Relaxed structures from a DFT study of a free-standing 1.69 nm thick (111) film of HfN (Fm-3m); 13 atomic layers, both faces Hf-terminated

They can include metastable forms, forms that only their symmetry keeps from distorting, and reference structures, such as a clean host or a free molecule. Many lattices were held, and may come from another functional.

A film (7 Hf and 6 N atoms), relaxed in PBEsol:
13
Lattice="3.1866 0 0 1.5933 2.7597 0 0 0 30.6" pbc="T T F"
Hf 0 0 7.578
N 1.593 0.92 8.848
Hf 3.187 1.84 10.089
N 0 0 11.416
Hf 1.593 0.92 12.73
N 3.187 1.84 14.001
Hf 0 0 15.3
N 1.593 0.92 16.599
Hf 3.187 1.84 17.87
N 0 0 19.184
Hf 1.593 0.92 20.511
N 3.187 1.84 21.752
Hf 0 0 23.022

A film (7 Hf and 6 N atoms), relaxed in r2SCAN:
13
Lattice="3.1866 0 0 1.5933 2.7597 0 0 0 30.6" pbc="T T F"
Hf 0 0 7.5
N 1.593 0.92 8.812
Hf 3.187 1.84 10.038
N 0 0 11.384
Hf 1.593 0.92 12.713
N 3.187 1.84 13.986
Hf 0 0 15.3
N 1.593 0.92 16.614
Hf 3.187 1.84 17.887
N 0 0 19.216
Hf 1.593 0.92 20.562
N 3.187 1.84 21.788
Hf 0 0 23.1

A film (7 Hf and 6 N atoms, net moment 1.1 μB), relaxed in r2SCAN:
13
Lattice="3.1866 0 0 1.5933 2.7597 0 0 0 30.6" pbc="T T F"
Hf 0 0 7.5
N 1.593 0.92 8.811
Hf 3.187 1.84 10.041
N 0 0 11.383
Hf 1.593 0.92 12.712
N 3.187 1.84 13.987
Hf 0 0 15.3
N 1.593 0.92 16.613
Hf 3.187 1.84 17.888
N 0 0 19.217
Hf 1.593 0.92 20.559
N 3.187 1.84 21.789
Hf 0 0 23.1
